Computed values

At the transition-state theory with Eckart tunneling on r²SCAN-D4//ωB97X-D3(BJ) level, the gas-phase abstraction Zn(C2H5)2 + O → Zn(CH3CH)(C2H5) + OH (remark: in ωB97M-V at 300 °C it's limited by collisions, so only an upper bound; overstated, as the saddle lies below the reactants; the pair may be trapped as a complex) shows a log10 of the rate constant in cm³ molecule⁻¹ s⁻¹ (100 °C, high-pressure limit) of -9.2, a log10 of the rate constant in cm³ molecule⁻¹ s⁻¹ (200 °C, high-pressure limit) of -9.2, a log10 of the rate constant in cm³ molecule⁻¹ s⁻¹ (300 °C, high-pressure limit) of -9.1 and a log10 of the rate constant in cm³ molecule⁻¹ s⁻¹ (400 °C, high-pressure limit) of -9.1.
At the transition-state theory with Eckart tunneling on PW6B95-D3(BJ)//ωB97X-D3(BJ) level, the reaction of Ta(CH3)3Cl2 with N2H4 to form Ta(NH2NH)(CH3)2Cl2 and CH4 in the gas phase (remark: the same calculation in ωB97M-V missed its lab check on rates) shows a log10 of the rate constant in cm³ molecule⁻¹ s⁻¹ (100 °C, high-pressure limit) of -18.5, a log10 of the rate constant in cm³ molecule⁻¹ s⁻¹ (200 °C, high-pressure limit) of -18.0, a log10 of the rate constant in cm³ molecule⁻¹ s⁻¹ (300 °C, high-pressure limit) of -17.5 and a log10 of the rate constant in cm³ molecule⁻¹ s⁻¹ (400 °C, high-pressure limit) of -17.2.
At the transition-state theory with Eckart tunneling on r²SCAN-D4//ωB97X-D3(BJ) level, the gas-phase protolysis Co(acac)2 + HI → Co(acac)I + Hacac (Hacac: acetylacetone (enol), acac: acetylacetonate) (remark: the same calculation in ωB97M-V missed its lab check on rates; overstated, as the saddle lies below the reactants) shows a log10 of the rate constant in cm³ molecule⁻¹ s⁻¹ (100 °C, high-pressure limit) of -11.8, a log10 of the rate constant in cm³ molecule⁻¹ s⁻¹ (200 °C, high-pressure limit) of -12.1, a log10 of the rate constant in cm³ molecule⁻¹ s⁻¹ (300 °C, high-pressure limit) of -12.3 and a log10 of the rate constant in cm³ molecule⁻¹ s⁻¹ (400 °C, high-pressure limit) of -12.4.
At the transition-state theory with Eckart tunneling on PW6B95-D3(BJ)//ωB97X-D3(BJ) level, the gas-phase protolysis Nb(CH3)3Cl2 + CH3OH → Nb(CH3O)(CH3)3Cl + HCl (remark: the same calculation in ωB97M-V missed its lab check on rates) shows a log10 of the rate constant in cm³ molecule⁻¹ s⁻¹ (100 °C, high-pressure limit) of -17.8, a log10 of the rate constant in cm³ molecule⁻¹ s⁻¹ (200 °C, high-pressure limit) of -17.0, a log10 of the rate constant in cm³ molecule⁻¹ s⁻¹ (300 °C, high-pressure limit) of -16.5 and a log10 of the rate constant in cm³ molecule⁻¹ s⁻¹ (400 °C, high-pressure limit) of -16.0.
At the transition-state theory with Eckart tunneling on PW6B95-D3(BJ)//ωB97X-D3(BJ) level, the gas-phase addition of HCOOH to WO2Cl2 to form WO(HCOO)(OH)Cl2 (remark: not checked against measurements; part of the path wasn't followed, so the barrier may be higher; overstated, as the saddle lies below the reactants; may be far slower at low pressure) shows a log10 of the rate constant in cm³ molecule⁻¹ s⁻¹ (100 °C, high-pressure limit) of -11.6, a log10 of the rate constant in cm³ molecule⁻¹ s⁻¹ (200 °C, high-pressure limit) of -12.4, a log10 of the rate constant in cm³ molecule⁻¹ s⁻¹ (300 °C, high-pressure limit) of -12.9 and a log10 of the rate constant in cm³ molecule⁻¹ s⁻¹ (400 °C, high-pressure limit) of -13.2.
At the transition-state theory with Eckart tunneling on PBE0-D3(BJ)//ωB97X-D3(BJ) level, gas-phase CH4 activation by IrCl3 through oxidative addition to yield IrH(CH3)Cl3 (remark: the same calculation in ωB97M-V missed its lab check on rates; part of the path wasn't followed, so the barrier may be higher; needs a change of spin, so may be far slower; may be far slower at low pressure; strong spin-orbit coupling is left out) shows a log10 of the rate constant in cm³ molecule⁻¹ s⁻¹ (100 °C, triplet path, high-pressure limit) of -16.3, a log10 of the rate constant in cm³ molecule⁻¹ s⁻¹ (200 °C, triplet path, high-pressure limit) of -15.6, a log10 of the rate constant in cm³ molecule⁻¹ s⁻¹ (300 °C, triplet path, high-pressure limit) of -15.1 and a log10 of the rate constant in cm³ molecule⁻¹ s⁻¹ (400 °C, triplet path, high-pressure limit) of -14.6.
At the transition-state theory with Eckart tunneling on r²SCAN-D4//ωB97X-D3(BJ) level, the gas-phase oxidative addition Ir(acac) + CH4 → IrH(acac)(CH3) (acac: acetylacetonate) (remark: the same calculation in ωB97M-V missed its lab check on rates; in ωB97M-V at 300 °C it's limited by collisions, so only an upper bound; overstated, as the saddle lies below the reactants; may be far slower at low pressure) shows a log10 of the rate constant in cm³ molecule⁻¹ s⁻¹ (100 °C, high-pressure limit) of -9.2, a log10 of the rate constant in cm³ molecule⁻¹ s⁻¹ (200 °C, high-pressure limit) of -9.2, a log10 of the rate constant in cm³ molecule⁻¹ s⁻¹ (300 °C, high-pressure limit) of -9.2 and a log10 of the rate constant in cm³ molecule⁻¹ s⁻¹ (400 °C, high-pressure limit) of -9.1.
According to transition-state theory with Eckart tunneling on PBE0-D3(BJ)//ωB97X-D3(BJ), the gas-phase protolysis Ti(CH3)2Cp2 + HCl → Ti(CH3)2CpCl + CpH (remark: the same calculation in ωB97M-V missed its lab check on rates; a lower saddle may exist) has a log10 of the rate constant in cm³ molecule⁻¹ s⁻¹ (100 °C, high-pressure limit) of -31.1, a log10 of the rate constant in cm³ molecule⁻¹ s⁻¹ (200 °C, high-pressure limit) of -27.3, a log10 of the rate constant in cm³ molecule⁻¹ s⁻¹ (300 °C, high-pressure limit) of -24.8 and a log10 of the rate constant in cm³ molecule⁻¹ s⁻¹ (400 °C, high-pressure limit) of -23.0.